Simulation summary

Crystal; Symmetry; System; Functional; Remark; Result; experiment
MnNi3; P63/mmc; (0001) surface plane, 4.0-Å-thick slab; AM05; -; net spin moment 1.4 μ_B/atom; -
beta-gallium nitride; -; -; DD-RSH-CAM; -; "calculated largest eigenvalue gap in the neighborhood of the Fermi level 3.529 eV; calculated HOMO-LUMO gap 3.529 eV"; band gap = 3.28 eV (zincblende)
HfTiCu; I4mm; (110) surface plane, 10.7-Å-thick slab; GGA-PBEsol; -; N(E) within ~0.2 eV of E_F 1.098 states/eV per atom; -
WMoS2Te2; Pm; nanosheet, 2-layer-thick film; r2SCAN+rVV10; doubtful; work function 5.9 eV; -
Mg2Cd2HgS5; Cm; (010) surface plane, 8.2-Å-thick slab; HISS; doubtful: it includes the strain energy of another functional's geometry; surface energy 0.5 J m⁻²; -
CdHg2S3; I-4m2; (100) surface plane, 8.3-Å-thick slab; WC; -; electron affinity χ 4.7 eV; -
Cs2SnBrClI2; C2/m; -; PET-OMAD-S+D3(BJ) (machine-learned potential); -; mean atomic volume 40 Å^3/atom; -
KNaNb2O6 (potassium sodium niobate); P4/mmm; -; SevenNet-l3i5+D3(BJ) (machine-learned potential); -; mean atomic volume 13 Å^3/atom; -
Ta5NbN3; R3; Sb_Ta center (site 3 of 3), substitution level 1/20; r2SCAN meta-GGA; -; "a 5.312 Å; c 15.03 Å; ⟨d_NN⟩ (dopant site, 3-fold coordination) 2.756 Å; volume change per atom 1.593 %"; -
Pd3Ag2Sn; P2/m; (001) surface plane, 13.9-Å-thick slab; r2SCAN meta-GGA; -; N(E) within ~0.2 eV of E_F 0.356 states/eV per atom; -
Sr3NbAl2O9; P-3m1; -; GGA-PBEsol; -; "c33 321.3 GPa; c44 99.36 GPa; Poisson's ratio ν_H in the Hill approximation 0.251"; -
La2Ir3RhGe4; P-4m2; neutral H_i center, vs. pure elements, 30 atoms/cell; GGA-PBEsol; -; E_form 0.2 eV; -
K3Cu2O4; Cmcm; neutral H interstitial, 36-atom cell; r2SCAN+D3(BJ); -; "calculated largest eigenvalue gap in the neighborhood of the Fermi level 0.305 eV; calculated HOMO-LUMO gap 0.137 eV"; -
TlCdSb; -; slab model of the (010) surface, about 10 Å thick, with mercury in place of the outermost thallium; HSE06 hybrid DFT; doubtful: this k-mesh is coarse for a metal; work function 4.4 eV; -
NpRh3; R-3m; -; HISS; -; net spin moment 0.8 μ_B/atom; -
SrCu2B2O6; I4/mcm; neutral O_i center, vs. pure elements, 44 atoms/cell; HSE06 hybrid DFT; "not the ground state; doubtful: it includes the strain energy of another functional's geometry"; E_form 2.7 eV; -